We ran r²SCAN on tetragonal YMgRh2 in P4/mmm, No. 123 and found that its product of resistivity and electron mean free path along the least favourable axis is 16.1 ×10⁻¹⁶ Ω m².
We ran r²SCAN on orthorhombic TaW2Mo in Imm2, No. 44 and found that its product of resistivity and electron mean free path along the least favourable axis is 11.7 ×10⁻¹⁶ Ω m².
We ran r²SCAN on monoclinic NiCu4Au in C2/m, No. 12 and found that its product of resistivity and electron mean free path along the least favourable axis is 9.46 ×10⁻¹⁶ Ω m².
When tetragonal NiCuGa4 in I4/mcm, No. 140 is calculated with r²SCAN, the product of resistivity and electron mean free path along the least favourable axis is 9.47 ×10⁻¹⁶ Ω m².
We ran r²SCAN on tetragonal ScGaSn2 in P4/mmm, No. 123 and found that its product of resistivity and electron mean free path along the least favourable axis is 15.6 ×10⁻¹⁶ Ω m².
We ran r²SCAN on rhombohedral Y2Ni7 in R-3m, No. 166 and found that its product of resistivity and electron mean free path along the least favourable axis is 22.8 ×10⁻¹⁶ Ω m² and its transport spin polarization Pt is 15 %.
We ran r²SCAN on orthorhombic TiNbGaAl in Pmmm, No. 47 and found that its product of resistivity and electron mean free path along the least favourable axis is 11.7 ×10⁻¹⁶ Ω m².
When orthorhombic NiB (nickel monoboride) in Cmcm, No. 63 is calculated with r²SCAN, the product of resistivity and electron mean free path along the least favourable axis is 14.3 ×10⁻¹⁶ Ω m².
We ran r²SCAN on hexagonal YIr3Zn2 in P6/mmm, No. 191 and found that its product of resistivity and electron mean free path along the least favourable axis is 14.9 ×10⁻¹⁶ Ω m².
We ran r²SCAN on tetragonal MgNiCu4Zn2 in P4/mmm, No. 123 and found that its product of resistivity and electron mean free path along the least favourable axis is 8.70 ×10⁻¹⁶ Ω m².
We ran r²SCAN on tetragonal ZrTiCo2Ir2Zn2 in P-4m2, No. 115 and found that its product of resistivity and electron mean free path along the least favourable axis is 37.3 ×10⁻¹⁶ Ω m².
When Sc2GeTe in P63/mmc is calculated with r²SCAN, the product of resistivity and electron mean free path along the least favourable axis is 81.2 ×10⁻¹⁶ Ω m².